optB88-vdW//rev-vdW-DF2 predicts that surface-bound SiBrCl on silicon-terminated Mo5Si3(110) (remark: the same calculation in rev-vdW-DF2 missed its lab check) has a formation energy (against HCl(g), SiH4(g), HBr(g) and H2(g)) of -2.85 eV.
r2SCAN+rVV10 gives rs-Al0.75Sc0.25N doped with 8.33 cation% Be and 8.33 anion% O (unstressed, disorder represented by a single Al32Sc12Be4N44O4 quasirandom cell) an effective coordination number of N of 5.4, a mean bond length of N of 2.036 Å, an effective coordination number of O of 4.3 and a mean bond length of O of 2.039 Å.